Calculated properties

An O atom (bonded to 1 Ga and 2 Zn; to 1 Ga and 3 Zn without the defect; 1.77 Å from the defect) at interstitial H (charge -1; as a hydroxyl; nearest metals Zn at 2.3 Å, Zn at 2.4 Å, Ga at 3.0 Å, In at 3.0 Å and Zn at 3.0 Å) in amorphous InGaZnO4 of low density (5.53 g/cm³) was studied in r2SCAN (remark: such values missed their lab check; a learned potential made the glass; metals trap two of the electrons, and in HSE06 such forms are almost never as stable as charge +1; includes a lasting rearrangement of the glass; the sign means little, as η is near 1), where its nuclear quadrupole coupling constant C_Q of ¹⁷O equals -3.95 MHz and its quadrupole asymmetry parameter η equals 0.95.

A free-standing 0.95 nm thick (111) film of Ag in Fm-3m (4 atomic layers, 300 K, current along [10-1]) was studied in PBEsol + non-self-consistent spin-orbit coupling on rescaled r2SCAN geometries (remark: not checked against measurements), where its Sharvin conductance per unit width equals 11.6 G₀/nm, its ballistic Landauer conductance per cross-sectional area G/A equals 0.959 ×10¹⁵ S/m², its ballistic conductance per unit area normalised by its bulk value equals 1.04 and its electrical conductivity normalized to the bulk value for the same constant relaxation time equals 0.983.

the gas-phase dissociative electron attachment e⁻ + Si(nBu)F2 → Si(nBu)F + F⁻ was studied in PBE0-D3(BJ)//ωB97X-D3(BJ) (remark: not checked against measurements), where its thermochemical threshold at 0 K equals 2.00 eV.

interstitial C at the asymmetric 52.2° grain boundary (3 -4 0)/(2 -11 10) (Σ75) in bcc Mo (site ranked 72 of 140 from the most stable by a learned potential, 0.67 solute atoms per nm²) was studied in r2SCAN, where its smallest distance between an carbon atom and any molybdenum atom equals 2.00 Å, its QTAIM (Bader) atomic charge of the C solute equals -1.56 e and its Voronoi cell volume of the C solute equals 10.3 Å3.